Ba2O6TiZr (#99) / MACE-MPA-0 (machine-learned potential) / energy relative to the P4/mmm structure: 0.00 meV/atom
AlTa (#187) / GGA-PBE / density of states within about 0.2 eV of the Fermi level: 0.481 states/eV per atom
Ge2N4Si (#11), -2.4% biaxial strain in the (010) plane, other dimensions held / GGA-PBE / mean in-plane stress, positive in tension: -12.65 GPa
hcp cadmium (#194), +2% biaxial strain in the (0001) plane, other dimensions held / GGA-PBE / density of states within about 0.2 eV of the Fermi level: 0.317 states/eV per atom / mean in-plane stress, positive in tension: 2.079 GPa